Task: estimate the r2SCAN+rVV10 result for an O atom (in C8H13HfO; bonded to C and Hf; accepting an H bond from O) of the adsorbed product of the step O-H* + Hf(MeCp)2Me(OMe) → O-Hf(MeCp)Me(OMe)* + MeCpH on α-cristobalite SiO2(101) surface with 4.9 single silanol groups per nm² (adsorbate coverage of 0.61 per nm²) (remark: the product may have lower forms).
Answer: O-C bond distance 1.41 Å, O-Hf bond distance 1.94 Å, acceptor···H separation in the H bond accepted from O–H 1.71 Å and vertical distance above the highest heavy atom of the adsorbate-free surface 1.5 Å